When YbScSi2 (space group Amm2) is calculated with MACE-MPA-0 (machine-learned potential), the volume per atom is 20.2 A^3/atom.

We ran GGA-PBE on MgCd3Zn2O6 (space group Cm) (-0.8% (001) biaxial strain) and found that its total energy per atom referenced to zero strain is 0.866 meV per atom and its mean in-plane stress σ∥ (positive = tensile) is -1.161 GPa.

When Ag14Co2O9 (space group P-3) is calculated with r²SCAN, the net magnetic moment μ is 0.30 μB/atom.

We ran LDA on GeSc2Te4 (space group R3m) and found that its ΔEf is -0.91 eV per atom.

We ran GGA-PBE on Hf2ZrTiN4 (space group Cmmm) (+5.4% [001]/[010] shear strain) and found that its density of states N(E) averaged over approximately EF ± 0.2 eV is 0.374 states/eV per atom, its total energy per atom referenced to zero strain is 13.64 meV per atom and its shear stress σs is 7.122 GPa.

We ran HSE06@PBE on α-GeTe (+1.6% (0001) biaxial strain) and found that its calculated lowest direct band-gap energy E_dir is 0.779 eV.

When Ge2SiN4 (space group P21/m) is calculated with LDA, the volume per atom is 11.3 A^3/atom.

We ran AM05 on tetragonal SrCuO2 and found that its ΔEf is -1.85 eV per atom.

When Li4Fe3CoO8 (space group R-3m) is calculated with GGA-PBEsol, the near-EF spin polarization is 0.81 % and the maximum local spin moment is 3.577 μB.

We ran MACE-MPA-0 (machine-learned potential) on TiSi (space group P63/mmc) and found that its total-energy difference E − E_Cmmm is 487.4 meV per atom.

When CdMgBr2I2 (space group Pmm2) is calculated with PBE+D3(BJ)+SOC, the ΔEf is -1.24 eV per atom.

When ordered Ge1.5Si1.5N4 (space group C2) is calculated with GGA-PBE (remark: doubtful: it includes the strain energy of another functional's geometry), the ΔEf is -0.48 eV per atom.